First-principles data

Within r2SCAN on r2SCAN+rVV10 geometries, reacted C2H4 (split into C2H2 (on Mo) and 2 × H (on Mo)) on bare Mo(110) surface (coverage 0.89 per nm²) (remark: other products may be lower) is found to have a surface work function in the presence of the adsorbate of 4.34 eV.